DFT results

PET-OMAD-S (machine-learned potential) gives YScInN3 (space group P-3m1) (P-3m1 order with 0% unlike pairs) an energy relative to the P3m1 order of 1.236 meV/atom.
PET-MAD-S 1.6+D3(BJ) (machine-learned potential) gives ordered HfS₁.₂Se₀.₈ (space group P3̄m1) (P-3m1 order with 20% unlike pairs) an energy relative to the P3m1 order of -0.609 meV/atom.
LDA (VWN) gives ordered WS₁.₅Se₀.₅ (space group P3̄m1) (P-3m1 order with 5% unlike pairs) (remark: doubtful: it includes the strain energy of another functional's geometry) an energy relative to the P3m1 order of 1.123 meV/atom.
r2SCAN+D3(BJ)-ATM gives ordered MoS₀.₅Se₁.₅ (space group P3̄m1) (P-3m1 order with 20% unlike pairs) an energy relative to the P3m1 order of 0.910 meV/atom.
LAK gives HfTaNbC₃ (space group P3̄m1) (P-3m1 order with 33% unlike pairs) (remark: doubtful: it includes the strain energy of another functional's geometry) an energy relative to the P3m1 order of 5.766 meV/atom.
HSE predicts that InGaP2 (space group Pmn21) (Pm order with 50% unlike pairs) (remark: doubtful: it includes the strain energy of another functional's geometry) has an energy relative to the P3m1 order of -13.22 meV/atom.
GFN1-xTB (tight binding) gives ordered WS₀.₅Se₁.₅ (space group P3̄m1) (P-3m1 order with 20% unlike pairs) an energy relative to the P3m1 order of 1.617 meV/atom.
r2SCAN+rVV10 gives ordered TiS₀.₅Se₁.₅ (space group P3̄m1) (P-3m1 order with 25% unlike pairs) (remark: doubtful: it includes the strain energy of another functional's geometry) an energy relative to the P3m1 order of -0.329 meV/atom.